According to r2SCAN+rVV10, WF6 adsorbed on AlN(10-10), with one NH2 on each top Al and one H on each top N (coverage 1.08 per nm², intact) (remark: at best metastable, as a reacted form is lower in r2SCAN+rVV10; a bond of the surface opens) has a net Bader charge of the adsorbate of -0.64 e and a VL shift upon adsorption of 2.00 eV. At the r2SCAN+rVV10 level, EtOH adsorbed on α-cristobalite SiO2(101) with 4.9 Si-H per nm² (molecular adsorption, coverage 0.61 nm⁻²) shows a net Bader charge of the adsorbate of -0.01 e and a VL shift upon adsorption of -0.06 eV. According to r2SCAN+rVV10, RuCp2 adsorbed on Pt(111), with a quarter layer of O in fcc hollows (2×2) (molecular adsorption, coverage 0.94 nm⁻²) (remark: the program warned about an electronic state; partly dissociated, with a bond stretched by over 18%; a bond of the surface opens) has a net Bader charge of the adsorbate of 1.12 e and an adsorbate-induced work function change of -1.82 eV. At the rev-vdW-DF2 level, atomically adsorbed hydrogen on I-covered Al3Ta(110) (Al-terminated, initial I coverage 2.9 per nm²) (slab area 1.4 × 10⁻¹⁴ cm² per cell) shows a net Bader charge of the adsorbate of -0.41 e, a change in work function due to adsorption of 0.02 eV and a highest harmonic vibrational frequency of the adsorbate of 1744 1/cm. At the rev-vdW-DF2 level, SiH2Cl2 adsorbate on CoSi2(111) (Si termination) precovered with diisopropylacetamidinate at 1.3 nm⁻² (1.49 nm² cell, iPr-amd: N,N'-diisopropylacetamidinate) shows a net Bader charge of the adsorbate of -0.02 e, a change in work function due to adsorption of 0.05 eV and a highest harmonic vibrational frequency of the adsorbate of 2213 1/cm. According to rev-vdW-DF2, C2H5 on Mo(110) with 1.8 preadsorbed CH2CHCHCH2 per nm² (slab area 1.12 × 10⁻¹⁴ cm² per cell) (remark: the layer has a lower arrangement that the search missed) has a net Bader charge of the adsorbate of -0.53 e, a change in work function due to adsorption of -0.35 eV and a highest harmonic vibrational frequency of the adsorbate of 3015 1/cm. At the rev-vdW-DF2 level, H adatom on Ir(111) precovered with 3.9 N atoms per nm² (slab area 1.03 × 10⁻¹⁴ cm² per cell) shows a net Bader charge of the adsorbate of -0.05 e, a change in work function due to adsorption of 0.00 eV and a highest harmonic vibrational frequency of the adsorbate of 2123 1/cm. According to r2SCAN+rVV10, AlEt3 adsorbed on Si(111), with one Cl on each top Si atom (molecular adsorption, coverage 0.87 nm⁻²) has a net Bader charge of the adsorbate of 0.01 e and a VL shift upon adsorption of 0.07 eV. At the rev-vdW-DF2 level, N2H4(ads) on F-precovered Rh(111) with an F areal density of 11.9 × 10^14 cm⁻² (slab area 1.01 × 10⁻¹⁴ cm² per cell) shows a net Bader charge of the adsorbate of 0.65 e, a change in work function due to adsorption of -1.03 eV and a highest harmonic vibrational frequency of the adsorbate of 3317 1/cm. According to r2SCAN+rVV10, ZrCl4 adsorbate on a bare α-Al2O3(1-102) slab (molecular adsorption, coverage 0.82 nm⁻²) has a net Bader charge of the adsorbate of -0.30 e and a VL shift upon adsorption of 0.96 eV. At the rev-vdW-DF2 level, CHCHNH2 adspecies on the Al termination of Ni2Al3(10-11) shows a net Bader charge of the adsorbate of -2.20 e, a ΔΦ upon adsorption (1 adsorbate per 1.21 nm²) of -0.44 eV and a highest harmonic vibrational frequency of the adsorbate of 3354 1/cm. According to rev-vdW-DF2, a HF adsorbate on Si-terminated Mo3Si(110) bearing 14.8 F atoms nm⁻² (slab area 1.35 × 10⁻¹⁴ cm² per cell) (remark: the surface itself rearranges; the layer rearranges into a lower form than its reference; may include a further rebuilding of the surface) has a net Bader charge of the adsorbate of -0.01 e, a change in work function due to adsorption of 0.10 eV and a highest harmonic vibrational frequency of the adsorbate of 3767 1/cm. At the rev-vdW-DF2 level, Ru(acac)3 adsorbed on Ru(10-15) precovered with 4.1 CH3 per nm² (1.69 nm² cell, acac: acetylacetonate) shows a net Bader charge of the adsorbate of -1.26 e, a change in work function due to adsorption of -0.74 eV and a highest harmonic vibrational frequency of the adsorbate of 3142 1/cm. According to r2SCAN+rVV10, acetylacetone (enol) adsorbed on hydroxylated MgO(111), with 13.1 bridging OH per nm² (molecular adsorption, coverage 1.09 nm⁻²) (remark: at best metastable, as a reacted form is lower in r2SCAN+rVV10) has a net Bader charge of the adsorbate of -0.02 e and a VL shift upon adsorption of 0.15 eV. According to r2SCAN+rVV10, adsorption system of NF3 on hydroxylated In2O3(111) (bixbyite), 3.4 bridging OH nm^-2 (molecular adsorption, coverage 0.56 nm⁻²) (remark: at best metastable, as a reacted form is lower in r2SCAN+rVV10) has a net Bader charge of the adsorbate of -0.02 e and a VL shift upon adsorption of -0.04 eV. At the r2SCAN+rVV10 level, Si(OEt)4 adsorbed on a free monolayer of WS2 (molecular adsorption, coverage 0.72 nm⁻²) shows a net Bader charge of the adsorbate of -0.01 e and a VL shift upon adsorption of -0.26 eV. At the r2SCAN+rVV10 level, SiH3(NMe2) adsorbed on Ge(111), with one H on each top Ge atom (molecular adsorption, coverage 0.80 nm⁻²) shows a net Bader charge of the adsorbate of 0.01 e and a VL shift upon adsorption of -0.13 eV. According to rev-vdW-DF2, surface-bound cyclo-CH(SiH)CHCHCHCH on Si-terminated, (210)-oriented HfSi (unit cell with b < c < a) has a net Bader charge of the adsorbate of -0.49 e, a ΔΦ upon adsorption (1 adsorbate per 1.07 nm²) of -0.38 eV and a highest harmonic vibrational frequency of the adsorbate of 3129 1/cm. According to rev-vdW-DF2, atomic H adsorbed on Al/Co-terminated CoAl(110) precovered with 6.6 H per nm² (0.91 nm² cell) has a net Bader charge of the adsorbate of -0.41 e, a change in work function due to adsorption of -0.04 eV and a highest harmonic vibrational frequency of the adsorbate of 1127 1/cm. At the rev-vdW-DF2 level, SiH3N(CH3)2 adsorbed on Ni/Si-terminated NiSi(111) precovered with 1.9 Me-amd per nm² (1.54 nm² cell, Me-amd: N,N'-dimethylacetamidinate) (remark: the layer rearranges into a higher form than its reference, and a lower one may exist; an adsorbed state may be short-lived; the search may have missed a lower arrangement of the layer) shows a net Bader charge of the adsorbate of -0.65 e, a change in work function due to adsorption of -0.48 eV and a highest harmonic vibrational frequency of the adsorbate of 3004 1/cm. At the r2SCAN+rVV10 level, SiMe3Cl adsorbed on GaN(0001), with three Cl for every four top Ga atoms (coverage 0.95 per nm², intact) (remark: the slab has an unscreened polarization field) shows a net Bader charge of the adsorbate of 0.01 e and a VL shift upon adsorption of -0.27 eV. At the r2SCAN+rVV10 level, EtOH/NiO(100), clean (molecular adsorption, coverage 0.73 nm⁻²) (remark: no Hubbard U) shows a net Bader charge of the adsorbate of 0.03 e, a VL shift upon adsorption of -0.34 eV and an unsigned net spin moment of the adsorbate by Hirshfeld population analysis of 0.03 Bohr magnetons. At the rev-vdW-DF2 level, CH2 on the Si-terminated (112) surface of tetragonal WSi2 bearing 4.8 CH3 species per nm² (slab area 1.24 × 10⁻¹⁴ cm² per cell) shows a net Bader charge of the adsorbate of -1.41 e, a change in work function due to adsorption of -0.12 eV and a highest harmonic vibrational frequency of the adsorbate of 2933 1/cm. At the r2SCAN+rVV10 level, SF6 adsorbed on freestanding monolayer h-BN (molecular adsorption, coverage 0.74 nm⁻²) shows a net Bader charge of the adsorbate of -0.02 e and a VL shift upon adsorption of -0.03 eV.